| Compound | Space group | Method | Formation energy [eV/atom] |
|---|---|---|---|
| rhombohedral In2Pd | R3m, no. 160 | SevenNet-0 (machine-learned potential) | -0.29 |
| BiGaS3 | P21/m | PET-OMat-S (machine-learned potential) | -0.48 |